Simulation summary

Q: What does DFT-LDA give for Ca2InSb (space group Amm2)?
A: The cell volume per atom is 28 Å³/atom.